Computed values

Crystal; Space group; Case; Functional; Remark; Result
GaAs; -; gallium-site vacancy next to a selenium dopant on an arsenic site, charge -1, spin 1/2, about Cs symmetry, nucleus: Ga with 4 As at 2.43 to 2.47 Å, 2.43 Å from the atom with the most spin, mean of 2 alike; DD-PBE0 on HSE06 geometries; probably depends on the cell's size; net spin on the atom (in its Voronoi cell) 0.008 electrons
Zn3MgSe4; P-43m; antimony dopant on a selenium site, alloy with an ordered atomic arrangement; HSE06 hybrid DFT; "a charge may not be stable; the host's gap may be too narrow; not checked against measurements"; "transition level above valence band (+4/+3) 0.08 eV; transition level below conduction band (+4/+3) 2.56 eV"
clean Ge(111)-2×2 with adatoms; -; "reaction SnH4(g) → SnH3* + H* (dissociative adsorption; SnH3 goes to the Ge rest atom and H to the Ge adatom) at an adatom and the nearest rest atom (bare Ge and bare Ge), 1.66 nm² cell"; r2SCAN+rVV10; "this method missed its lab check on barriers; a barrierless path may exist; a lower path may exist"; "activation barrier (from the adsorbed state) 0.44 eV; transition-state energy (relative to the separated reactants) 0.13 eV; reverse barrier 1.43 eV; overall barrier (largest rise from any state to a later one) 0.44 eV"
uncovered (110) face of tungsten; -; "surface W atom (bonded to 10 W, and to C of the adsorbate; level with the adsorbate-free surface's top heavy atom; one of 3 alike) beside the adsorbed product of the step Ru(dmbd)(CO)3 → Ru(dmbd)(CO)2* + CO* (dmbd = 2,3-dimethylbutadiene), at a coverage of 0.88/nm²"; r2SCAN+rVV10; the product may have lower forms; "shortest bond length W-W 2.68 Å; longest bond length W-W 3.18 Å; bond length W-C (to the adsorbate) 1.96 Å"